formula  system  functional  remark  result
reaction Ir(MeCp)(chd)* + O* → Ir(chd)* + cyclo[C(CH3)(O)CHCHCHCH]* on Ir(111) precovered with 5.0 O per nm²  1.61 nm² cell, chd: 1,3-cyclohexadiene  harmonic transition-state theory on rev-vdW-DF2  this method missed its lab check on clean surfaces' barriers; the path may rise further; only an estimate, as no saddle converged; may be too fast, as any rise to the separated fragments isn't counted  log10 of the forward rate constant in s⁻¹ (200 °C, per site at unit coverages) -7.1; log10 of the forward rate constant in s⁻¹ (300 °C, per site at unit coverages) -3.3; log10 of the forward rate constant in s⁻¹ (400 °C, per site at unit coverages) -0.7
N2O* → NO* + N* on Rh(111) with 2.5 nm⁻² of preadsorbed N,N'-dimethylacetamidinate  1.57 nm² cell, Me-amd: N,N'-dimethylacetamidinate  harmonic transition-state theory on RPBE//rev-vdW-DF2  the reactant is unbound in this method, so this means little  log10 of the forward rate constant in s⁻¹ (200 °C) 9.0; log10 of the forward rate constant in s⁻¹ (300 °C) 9.6; log10 of the forward rate constant in s⁻¹ (400 °C) 10.0
the reaction CH3CHCH3* → CH3CCH3* + H* on Al-terminated NiAl(100)  -  harmonic transition-state theory on r²SCAN+rVV10//rev-vdW-DF2  the same calculation in rev-vdW-DF2 missed its lab check on barriers  log10 of the forward rate constant in s⁻¹ (200 °C) 1.2; log10 of the forward rate constant in s⁻¹ (300 °C) 3.3; log10 of the forward rate constant in s⁻¹ (400 °C) 4.8; log10 of the backward rate constant in s⁻¹ (300 °C, per site at unit coverages) 3.0
decomposition of adsorbed HCOOH to adsorbed HCO and adsorbed OH on Mo(321) with 6.3 preadsorbed Br atoms per nm²  1.11 nm² of surface per periodic cell  harmonic transition-state theory on RPBE//rev-vdW-DF2  the reactant is unbound in this method, so this means little  log10 of the forward rate constant in s⁻¹ (200 °C) 9.1; log10 of the forward rate constant in s⁻¹ (300 °C) 9.7; log10 of the forward rate constant in s⁻¹ (400 °C) 10.2